Simulation summary

ReWMo2P4I4 (No. 6)
functional: MACE-MPA-0 (machine-learned potential)
remark: doubtful: it includes the strain energy of another functional's geometry
ΔH_mix relative to WMoP2I2 (Pmc21) and ReMoP2I2 (Pmc21): 2.286 meV per atom